Crystal, Symmetry, Theory, Result
As3Ni4PdY2, P-4m2, r²SCAN, ρλ figure of merit along the worst transport axis 41.0 ×10⁻¹⁶ Ω m²
Mn2Pt3Zn, P4/mmm, r²SCAN, ρλ figure of merit along the worst transport axis 36.8 ×10⁻¹⁶ Ω m²
Ta2NiSi, Amm2, r²SCAN, ρλ figure of merit along the worst transport axis 18.9 ×10⁻¹⁶ Ω m²
RhSi2Sr, Cmcm, r²SCAN, ρλ figure of merit along the worst transport axis 28.1 ×10⁻¹⁶ Ω m²
Ag5Au6Mg, Cmmm, r²SCAN, ρλ figure of merit along the worst transport axis 11.3 ×10⁻¹⁶ Ω m²
In5Rh2Y4, P2/m, r²SCAN, ρλ figure of merit along the worst transport axis 26.2 ×10⁻¹⁶ Ω m²
YNi2Si, Pnma, r²SCAN, ρλ figure of merit along the worst transport axis 48.6 ×10⁻¹⁶ Ω m²
GaNi5, Cmmm, r²SCAN, ρλ figure of merit along the worst transport axis 12.3 ×10⁻¹⁶ Ω m²; transport spin polarisation 59 %
CHf3In, Cmcm, r²SCAN, ρλ figure of merit along the worst transport axis 37.5 ×10⁻¹⁶ Ω m²
Ca2Ga3Al, Fmmm, r²SCAN, ρλ figure of merit along the worst transport axis 22.4 ×10⁻¹⁶ Ω m²
Pd5Sc, Cmmm, r²SCAN, ρλ figure of merit along the worst transport axis 13.5 ×10⁻¹⁶ Ω m²
CaIr2Al10, Cmcm, r²SCAN, ρλ figure of merit along the worst transport axis 45.0 ×10⁻¹⁶ Ω m²
RuTi2, Cmcm, r²SCAN, ρλ figure of merit along the worst transport axis 15.3 ×10⁻¹⁶ Ω m²
Cu2GaGeY, P4/nmm, r²SCAN, ρλ figure of merit along the worst transport axis 16.7 ×10⁻¹⁶ Ω m²
In3Pt2, P-3m1, r²SCAN, ρλ figure of merit along the worst transport axis 29.1 ×10⁻¹⁶ Ω m²
MgRu2Y4Zn, R-3m, r²SCAN, ρλ figure of merit along the worst transport axis 16.5 ×10⁻¹⁶ Ω m²